| Compound | System | Functional | Remark | Result |
|---|---|---|---|---|
| an O vacancy with added NH near the interface of amorphous Al2O3 on amorphous InGaZnO4 | 0.7 Å into the amorphous InGaZnO4 from interface 2 | DFT-HSE06 | one site in one model; the passivant doesn't stay bonded at the defect | total spin moment in charge state +2 0.00 μB |
| near-interface C dangling bond with three Si back-bonds at SiO$_2$ on both polar faces of 4H-SiC, in model 2 | d = 0.9 Å into 4H-SiC, interface 2: SiO$_2$/C-face 4H-SiC(000-1) | DFT-HSE06 | one site in one model | total spin moment in charge state +1 0.00 μB; shortest bond distance from the C atom, to a neighbouring Si, charge state +1 1.858 Å; net atomic charge on the C atom from IAO population analysis, charge state +1 -0.57 e |
| vacant O site with NH introduced, located close to where amorphous SiO$_2$ meets amorphous InGaZnO$_4$ in model 2 | in the amorphous SiO$_2$, 1.7 Å away from interface 1 | DFT-HSE06 | one site in one model; the passivant doesn't stay bonded at the defect | total spin moment in charge state +4 0.00 μB |
| Si dangling bond (backed by three O) with added F near the interface of SiO2 on Si(001) (model 4) | in the amorphous SiO$_2$, 3.3 Å away from interface 1 | DFT-HSE06 | one site in one model | total spin moment in charge state 0 0.00 μB; shortest bond distance from the F atom, to a neighbouring Si, charge state 0 1.574 Å; net atomic charge on the F atom from IAO population analysis, charge state 0 -0.54 e |